Computed values

## dissociation of adsorbed CH<sub>3</sub>CHOH into adsorbed CH<sub>2</sub>CHOH and H on W(110)
rev-vdW-DF2 results
d<sub>TS</sub>(C-H), breaking bond: 1.50 Å
transition-state imaginary-mode wavenumber with immobile slab atoms, sign dropped: 1003 1/cm
net Bader charge of the adsorbate at the transition state: -0.64 e
ΔZPE‡ (forward): -0.15 eV